First-principles data

crystal	space group	theory	result
HfFe6Ge6	P6/mmm	r²SCAN	ω_p 1.33 eV; RMS Fermi velocity 2.09 ×10⁵ m/s; resistivity–mean free path product (ρλ) 69.5 ×10⁻¹⁶ Ω m²; lowest plasma frequency ω_p 1.16 eV; maximum plasma frequency 1.61 eV; resistivity–mean free path product along the best axis 48.6 ×10⁻¹⁶ Ω m²
Au1 Cs1 I6	P-1	r2SCAN + spin-orbit coupling	spin-splitting energy ΔE (VB) 0.00 meV; linear-in-k valence-band spin-splitting parameter 0.00 eV Å; CB spin splitting 0.00 meV; CB spin-splitting coefficient α 0.00 eV Å
Ir1 La1 Sn2	Cmcm	r²SCAN	formation energy from the elements -0.74 eV/atom
Ir1 La1 Sn5	P4/mmm	r²SCAN	free-carrier plasma energy without interband screening 3.98 eV; minimum unscreened plasma energy over polarizations 3.77 eV; lowest plasmon energy 14.31 eV; total solar absorptance of an opaque surface 36 %; T_vis of a 10 nm film 14 %; hyperbolic bandwidth 0.00 eV
Ga5 Mg1 Ni2	Immm	r²SCAN	average volume of magnesium atoms by Bader partitioning 7.5 Å3; average volume of nickel atoms by Bader partitioning 17.5 Å3; average volume of gallium atoms by Bader partitioning 16.3 Å3
Ga3 La2 Mg1 Pd4	P-4m2	r²SCAN	mean net atomic charge of La from Bader analysis 1.57 e; mean net atomic charge of Mg from Bader analysis 1.48 e; mean net atomic charge of Pd from Bader analysis -1.18 e; mean net atomic charge of Ga from Bader analysis 0.02 e
FrOsCl6	C2/c	HSE	theoretical minimum vertical gap between the valence and conduction bands 2.30 eV
Ca2 Cu3 Si1	Cm	r²SCAN	electron occupation of the 3d subshell per copper atom 9.8; barycentre of the filled part of the Cu 3d band referenced to the Fermi energy -3.02 eV; electron occupation of the 3p subshell per silicon atom 3.9; barycentre of the filled part of the Si 3p band referenced to the Fermi energy -2.57 eV
Co1 Hf1 Zn2	Pmmn	r²SCAN	formation energy from the elements -0.19 eV/atom
Ag3 Bi1 F8	P2	r²SCAN	theoretical insulating-spin bandgap 4.03 eV
In1 Ir2 Zn1	Fm-3m	r²SCAN	DOS at E_F 0.25 per eV per atom
Na4 Np1 Sc3 Se8	R-3m	HSE	theoretical band gap 1.66 eV
Cd2 Nd1 Pd1	Cmcm	r²SCAN	G-modulus 30.5 GPa; modulus of elasticity 81.1 GPa; Poisson's ratio ν 0.33; crystallographic density D_x 8.78 g/cc; incompressibility K 79.7 GPa; universal elastic anisotropy index 1.5
Bi1 Na4 Np3 S8	R-3m	r2SCAN shifted to the HSE06 gap	refractive index in the long-wavelength limit 2.54; high-frequency relative permittivity 6.45; n(589 nm) 2.64; optical anisotropy Δn in the long-wavelength limit 0.373; Δn at 589 nm 0.223; optical absorption edge at 1 μm⁻¹ (direct transitions only) 1.68 eV
F1 O3 Rb1 Se1	Pnma	r²SCAN	electron occupation of the 2p subshell per fluorine atom 5.5; occupied F 2p band centre relative to the VBM -3.88 eV
Y3MgCo	P-1	r²SCAN	maximum ρλ over the transport axes 46.5 ×10⁻¹⁶ Ω m²
Au5 Ga1 Sc6	Cmmm	r²SCAN	optical dielectric constant (real part, 633 nm) -1.7; ε″(633 nm) 9.6
Au8 Cu3 Pd8	P-1	r²SCAN	nearest-neighbour bond length d(Pd–Cu) 2.71 Å; nearest-neighbour bond length d(Pd–Au) 2.72 Å; nearest-neighbour bond length d(Cu–Au) 2.73 Å; nearest-neighbour spacing d(Pd–Pd) 2.75 Å
Mn1 Pd6 Sb1	P4/mmm	r²SCAN	mean atomic volume 15.5 Å³ per atom
Au1 Ge1 Sc2	P21/m	r²SCAN	DOS at E_F 0.68 per eV per atom
Ac1 N1 Sb2 Sr3	Immm	r2SCAN+rVV10	electron effective mass along the b axis 0.11 m₀; effective electron mass in the a direction 0.67 m₀; conduction-band effective mass along c 0.69 m₀
P4 Rh7 Y2	Pmn21	r²SCAN	mean atomic volume 15.4 Å³ per atom
Ag1 Bi1 O1 Se1	Pca21	r²SCAN	energy separation between the two highest valence bands 0.21 eV
Cu5 In2 Ni1	P4/mmm	r²SCAN	electron occupation of the 3d subshell per nickel atom 9.0; barycentre of the filled part of the Ni 3d band referenced to the Fermi energy -1.44 eV; electron occupation of the 3d subshell per copper atom 9.8; barycentre of the filled part of the Cu 3d band referenced to the Fermi energy -3.24 eV; electron occupation of the 5s subshell per indium atom 1.3; barycentre of the filled part of the In 5s band referenced to the Fermi energy -6.70 eV